We ran r2SCAN+D3(BJ) on hexagonal NbReS₂Se₂ (P-6m2) (+2% uniaxial strain along [1-100]) and found that its a-axis length is 3.391 Å, its lattice constant c is 12.28 Å, its volumetric mass density is 6.912 g/cm3, its average distance from each atom to its closest neighbor is 2.487 Å, its minimum distance from Re to its nearest neighbors is 2.403 Å and its d_max from Re to its first coordination shell is 2.421 Å.